crystal	case	functional	backward pull on the OSiCl3 unit 100.59 fs into the trajectory [eV/Å]	backward pull on the OSiCl3 unit 122.88 fs into the trajectory [eV/Å]	backward pull on the OSiCl3 unit 145.61 fs into the trajectory [eV/Å]
α-quartz SiO2(0001) with 9.7 geminal silanols per nm², then modified (OH replaced by Cl: 9.7 per nm²)	recoil ejection of OSiCl3 from the surface, kick along the outward normal to the group OSiCl3 as a whole, which has 1 O-Si bond to the surface and whose O lies 2.95 Å below the highest atom, 1.44 nm² cell at 0 K, one trajectory after a recoil of 21.11 eV	r2SCAN molecular dynamics	0.52	0.00	0.00